Simulation summary

the SnF₃-OSn(OH)₃ cluster model of SnO₂ in the second intermediate state of tin–oxygen bond scission by HF₂⁻ in water (3 further explicit waters, etchant at 1 mol/L, a path on which the metal first binds the new group; at this point: with the bond whole and a new group other than water on the metal) was studied in B3LYP-D4/C-PCM, where its Sn-O distance (bond to the leaving group) equals 2.082 Å.